DFT results

When C2H5OH(ads) on clean Al(111) (molecular adsorption, coverage 0.91 nm⁻²) is calculated with r2SCAN+rVV10, the d_min(O_ads-Al_surf) is 2.02 angstrom and the largest adsorption-induced change in C-O bond length is 0.033 angstrom.